DFT results

Compound  Space group  System  Theory  Remark  Result
NaAgCdGeSe₄  I4̄, No. 82  -  vdW-DF3-opt1  -  ΔE_f -0.49 eV/atom
WVS₃Se  P3m1, No. 156  (0001) plane strained biaxially by +1.5%  r2SCAN-L  -  computed E_gap 0.00 eV
GaGe  P4/nmm, No. 129  -  GGA-PBEsol  -  V/N 18.2 Å³ per atom
Sc₂MnNbO₇  Cm, No. 8  -  GGA-PBEsol  -  magnetization M 0.36 Bohr magnetons per atom
RbKCaH₄  I4mm, No. 107  +1.8% shear deformation between [001] and [100]  r²SCAN  -  static k value 10.8
Sr₃La₂O₅Te  P4/mmm, No. 123  -  HSE06  -  computed E_gap 1.55 eV
VMoTaO₆  P4₂nm, No. 102  -  GGA-PBEsol  not the ground state  DOS within ~0.4 eV of E_F 0.484 states/eV per atom; degree of spin polarisation around E_F 58.64 %; largest single-site spin moment (m_max) 1.478 μB
Ba₂HgAsSb  P2₁/m, No. 11  -  r²SCAN  -  V/N 37.1 Å³ per atom
Pt₄Al₃GaGe₄  P4̄3m, No. 215  -  GGA-PBEsol  -  bulk modulus B_0 136 GPa
CsYSSe  R3m, No. 160  -  r²SCAN  -  lowest Γ-point phonon frequency excluding acoustic modes (imaginary reported as negative) 58.37 cm^-1; average lattice thermal conductivity at 300 K 3.038 W/m-K; κ_ph(300 K) perpendicular to the c axis 3.566 W/m-K; κ_ph ∥ c at 300 K 1.984 W/m-K; direction-averaged lattice contribution to the thermal conductivity at 300 K with every element isotopically pure 3.058 W/m-K
InAu2AsSe4  P1  -  GGA-PBEsol  -  V/N 26.2 Å³ per atom
KRhF₆  R3̄, No. 148  -  GAM  -  magnetization M 0.25 Bohr magnetons per atom
monocalcium silicate  P2₁2₁2₁, No. 19  -  TASK  -  computed minimum vertical band gap 7.715 eV
Ti₂CdN  Cmcm, No. 63  same cell size and shape as Zr₂CdN  GGA-PBEsol  -  lowest Γ-point phonon frequency excluding acoustic modes (imaginary reported as negative) 38.28 cm^-1
Mg₂ZrTiO₆  C2/m, No. 12  -  GGA-PBEsol  doubtful  electron effective mass 0.91 m₀
SiC₂N₄  Pn3̄m, No. 224  at 3 GPa  PET-OMAD-S (machine-learned potential)  -  V/N 20.6 Å³ per atom
GeSi3O8  P2/m  -  r²SCAN  -  computed minimum vertical band gap 4.812 eV
NaAg2TiF7  Cm  -  LDA  doubtful: it includes the strain energy of another functional's geometry  ΔE_f -2.51 eV/atom
MgCuZn₂  I4̄m2, No. 119  -  SOGGA11  -  DOS within ~0.2 eV of E_F 0.268 states/eV per atom; ⟨v_F⟩ 10.55 10⁵ m/s
TlScCdF₆  P312, No. 149  -  GGA-PBEsol  without LO-TO splitting  highest-frequency Γ mode without LO–TO splitting 471 cm^-1
In3Al2P3As2  Imm2  -  HSE06  -  V/N 24.5 Å³ per atom
TaAuZn₂  Fm3̄m, No. 225  -  r²SCAN  -  DOS within ~0.2 eV of E_F 0.624 states/eV per atom; ⟨v_F⟩ 3.423 10⁵ m/s; direction-averaged ω_p 4.055 eV; directionally averaged resistivity–mean free path product 13.90 10⁻¹⁶ Ω m²
Zr₂Sn  I4/mcm, No. 140  -  GGA-PBEsol  -  DOS within ~0.2 eV of E_F 0.536 states/eV per atom; Voigt–Reuss–Hill shear modulus 68.89 GPa; Young's modulus E in the Hill approximation 171.5 GPa; c11 175.9 GPa; c12 72.75 GPa; c13 75.06 GPa
Li₅PS  P4/mmm, No. 123  -0.8% strain applied along the [001] axis  GGA-PBEsol  -  E_strain 0.167 meV atom⁻¹; uniaxial stress (+ tensile, − compressive) -0.482 GPa